We ran r2SCAN+rVV10 on polar o-Hf₀.₅Zr₀.₅O₂ co-doped with cation-site Y (6.25%) and anion-site Cl (3.12%) (zero pressure, one Hf₁₅Zr₁₅Y₂O₆₂Cl₂ SQS) and found that its effective CN of Y is 6.8, its d_mean(Y), bond length is 2.286 Å, its effective CN of Hf is 6.6, its d_mean(Hf), bond length is 2.139 Å, its effective CN of Zr is 6.6 and its d_mean(Zr), bond length is 2.147 Å.